Calculated properties

We ran r2SCAN+rVV10 on K2MnS6Zr2 (C2/m) and found that its EFG V_zz (K) is -2.29 ×10²¹ V/m², its asymmetry parameter η of the K EFG tensor is 0.09, its K NQCC (absolute value) is 3.34 MHz, its highest nuclear quadrupole resonance frequency of potassium is 1.67 MHz, its EFG V_zz (Mn) is 0.77 ×10²¹ V/m² and its asymmetry parameter η of the Mn EFG tensor is 0.30.

We ran r2SCAN on Sc3RuAl3Si2 (P-62m) and found that its wavelength of the reflectance dip is 540 nm and its reflectance R(λ_dip) is 44 %.

When AlCCa (R-3m) is calculated with r2SCAN+rVV10, the plasma energy is 2.31 eV, the v_F,rms is 3.70 ×10⁵ m/s, the product of resistivity and mean free path is 35.4 ×10⁻¹⁶ Ω m², the minimum unscreened plasma frequency is 1.02 eV, the highest plasma frequency ω_p in any direction is 2.74 eV and the ρλ along the most favorable axis is 25.5 ×10⁻¹⁶ Ω m².

We ran r2SCAN on MgNiSc3 (P2_1/m) and found that its partial DOS of Sc 3d states at E_F per eV and Sc atom is 0.79 and its partial DOS of Ni 3d states at E_F per eV and Ni atom is 0.25.

When BIn2Sc6 (Fm-3m) is calculated with r2SCAN, the number of electrons outside the atoms per formula unit is 0.63.

When Y3ScRh4 (P4/mmm) is calculated with r2SCAN, the absorption cross section per particle volume (C_abs/V) for a small sphere immersed in water, 400 to 700 nm is 23 μm²/μm³ and the absorption cross section per particle volume (C_abs/V) for a small sphere immersed in water, 700 to 1350 nm is 6.1 μm²/μm³.

When MnO8Se2Sr (R-3) is calculated with r2SCAN+U, the Curie transition temperature is 1.7 K, the mean-field ordering temperature is 2.6 K, the Curie–Weiss temperature is 2.6 K, the width of the magnon spectrum is 0.40 meV, the spin wave stiffness D is 0.93 meV Å² and the exchange stiffness is 0.01 pJ/m.

We ran r2SCAN+U on CaNiO3 (R-3c) and found that its minimum Ni–O interatomic distance is 1.90 angstrom and its minimum Ca–O interatomic distance is 2.30 angstrom.

When Nb14RhW (Cmmm) is calculated with r2SCAN, the perceptual lightness L* is 83, the a* (CIELAB colour) is 0.00, the CIELAB b* (+ yellow, − blue) is 4 and the CIE 1976 a,b chroma is 4.

When B4MnMoW2 (Pmm2) is calculated with r2SCAN, the B 2p electron count per atom (filled states) is 2.6 and the centroid of the occupied B 2p PDOS (E_F = 0) is -5.73 eV.

When B4Fe (Immm) is calculated with r2SCAN, the average interband contribution to Im(ε) in the 800–2500 nm range is 5.4.

We ran r2SCAN+rVV10 on C19H18FNO (P2_1) and found that its cell volume per atom is 9 A^3/atom.

When InNi4Sc5 (P4/mmm) is calculated with r2SCAN, the minimum Sc–Ni interatomic distance is 2.72 angstrom and the shortest In–In bond length is 3.16 angstrom.

We ran r2SCAN+U on NaFeGe2O6 (C2/c) and found that its shear modulus is 51.0 GPa, its E-modulus is 129 GPa, its Poisson's ratio (μ) is 0.26, its ρ_calc is 4.52 g/cm³, its incompressibility K is 84.5 GPa and its universal anisotropy index A^U is 0.75.

When S8Tl4UY3 (R-3m) is calculated with r2SCAN+rVV10, the minimum Y–S interatomic distance is 2.75 angstrom, the minimum U–S interatomic distance is 2.79 angstrom and the minimum Tl–S interatomic distance is 3.20 angstrom.

We ran r2SCAN on As3CuNi4Y2 (P-4m2) and found that its R at λ = 450 nm is 43 %, its R at λ = 550 nm is 43 %, its R at λ = 633 nm is 47 % and its R at λ = 650 nm is 50 %.

When AlHf3Ru4 (Pmmm) is calculated with r2SCAN (remark: metallic, and in good metals electrons carry most of the heat), the ratio of bulk modulus to shear modulus is 2.01, the speed of longitudinal sound waves is 5.30 km/s, the transverse speed of sound is 2.90 km/s, the average speed of sound is 3.23 km/s, the Debye temperature (Θ_D) is 382 K and the κ_L,min is 0.97 W/(m·K).

We ran r2SCAN+rVV10 shifted to the HSE06 gap on ClCs2I3Sn (Immm) and found that its refractive index at 589 nm for light polarized along a is 2.14, its refractive index along the b axis at 589 nm is 2.46 and its RI at 589 nm (along c) is 2.20.

When CuScSnTe3 (C2/m) is calculated with r2SCAN+rVV10, the Cu 3d electron count per atom (filled states) is 9.8, the centre of gravity of the occupied Cu 3d states with respect to the top of the valence band is -2.56 eV, the Sc 3d electron count per atom (filled states) is 1.7, the centre of gravity of the occupied Sc 3d states with respect to the top of the valence band is -2.73 eV, the Sn 5s electron count per atom (filled states) is 1.9 and the centre of gravity of the occupied Sn 5s states with respect to the top of the valence band is -6.48 eV.

When Mn2ZrF8·6H2O (C2/c) is calculated with r2SCAN+U+rVV10 shifted to the HSE06 gap, the direct absorption edge (α = 1 μm⁻¹) is 5.54 eV, the calculated absorption threshold measured from the band-gap energy is 0.02 eV, the direct absorption edge (α = 10 μm⁻¹) is 8.73 eV, the α_dir(589 nm) is 0.00 per μm and the ideal solar cell efficiency for a 0.5 μm thick absorber with direct absorption only is 0.0 %.

When TaNi4Ir (F-43m) is calculated with r2SCAN, the EFG V_zz (Ta) is 0.00 ×10²¹ V/m², the EFG V_zz (Ni) is 0.83 ×10²¹ V/m², the asymmetry parameter η of the Ni EFG tensor is 0.00, the Ni NQCC (absolute value) is 3.25 MHz, the highest nuclear quadrupole resonance frequency of nickel is 1.63 MHz and the EFG V_zz (Ir) is 0.00 ×10²¹ V/m².

We ran r2SCAN+U+rVV10 on CsGeI6V (C2) and found that its average spin moment per V atom including induced moments is 2 Bohr magnetons.

We ran r2SCAN+rVV10 on C11H13NO3S (P-1) and found that its electron effective mass m_e* at 11° to [1−10] is 5.2 m_0, its electron effective mass m_e* at 8° to [110] is 8.4 m_0 and its effective electron mass at 11° to the ab-plane normal is 24 m_0.

We ran r2SCAN on TaNbRu2 (P4/mmm) and found that its C11 is 436 GPa, its C12 is 142 GPa, its C13 is 182 GPa, its C33 is 355 GPa, its C44 is 74.4 GPa and its C66 is 73.2 GPa.

When Mg2Nb2MoO8 (C2/c) is calculated with r2SCAN+U, the Nb 4d electron count per atom (filled states) is 2.7, the centre of gravity of the occupied Nb 4d states with respect to the top of the valence band is -6.07 eV, the Mo 4d electron count per atom (filled states) is 4.0, the centre of gravity of the occupied Mo 4d states with respect to the top of the valence band is -4.36 eV, the O 2p electron count per atom (filled states) is 5.0 and the centre of gravity of the occupied O 2p states with respect to the top of the valence band is -5.42 eV.

We ran r2SCAN on Al4La2PdZn3 (P-4m2) and found that its average Bader charge of La is 1.45 e, its average Bader charge of Pd is -1.95 e, its average Bader charge of Zn is -1.35 e and its average Bader charge of Al is 0.77 e.

When Ag4LaSn4Y2 (Immm) is calculated with r2SCAN, the C11 is 127 GPa, the C12 is 56.6 GPa, the C13 is 47.6 GPa, the C22 is 123 GPa, the C23 is 50.9 GPa and the C33 is 139 GPa.

When CoGe2IrMg2 (Ibam) is calculated with r2SCAN, the maximum local spin magnetic moment μ_spin within a sphere is 0.60 Bohr magnetons.

When Mg5NiRh4 (P4/mmm) is calculated with r2SCAN, the average Bader charge of Mg is 1.58 e, the average Bader charge of Ni is -1.34 e and the average Bader charge of Rh is -1.64 e.

We ran r2SCAN on AsMnV (Pnma) and found that its EFG V_zz (V) is 1.86 ×10²¹ V/m², its asymmetry parameter η of the V EFG tensor is 0.38, its V NQCC (absolute value) is 2.34 MHz, its highest nuclear quadrupole resonance frequency of vanadium is 0.494 MHz, its EFG V_zz (Mn) is -1.47 ×10²¹ V/m² and its asymmetry parameter η of the Mn EFG tensor is 0.98.

We ran r2SCAN on BiLa2Rh5Zn2 (P4/mbm) and found that its partial DOS of La 5d states at E_F per eV and La atom is 0.24, its partial DOS of La 4f states at E_F per eV and La atom is 0.034, its partial DOS of Rh 4d states at E_F per eV and Rh atom is 0.41, its partial DOS of Zn 3d states at E_F per eV and Zn atom is 0.012, its partial DOS of Bi 6s states at E_F per eV and Bi atom is 0.059 and its partial DOS of Bi 6p states at E_F per eV and Bi atom is 0.32.

We ran r2SCAN+rVV10 shifted to the HSE06 gap on CuK3S2 (R-3c) and found that its long-wavelength refractive index is 1.84, its ε_∞ is 3.37, its refractive index at 589 nm is 1.90, its long-wavelength birefringence is 0.168, its birefringence Δn at 589 nm is 0.196 and its Abbe value is 17.